First-principles data

We ran SCAN on bismuth iron aluminum oxide (Bi$_2$FeAlO$_6$) [R3] (remark: doubtful: it includes the strain energy of another functional's geometry) and found that its E$_{form}$ is -1.83 eV/atom. We ran DFT (PBEsol) on Na2MgSn [P63/mmc] (remark: without LO-TO splitting) and found that its maximum zone-center phonon frequency (no LO-TO splitting) is 212 cm⁻¹.